HSE06 gives BAs3N in P1, #1 a calculated least direct gap of 2.05 eV and a calculated band gap with spin-orbit coupling of 2.00 eV.
r2SCAN predicts that the (11-20) surface plane of La3AlN in P63/mmc, #194 has a work function of 2.8 eV.
r2SCAN+rVV10 gives Cs3Rb2AgP2 in P63/mmc, #194 a magnetic moment of 0.0 μB/atom.
r2SCAN+rVV10 predicts that the (100) surface plane of KNaAgSbS4 in I-4, #82 (remark: perhaps lowered by a distortion) has a surface energy of 0.3 J/m2.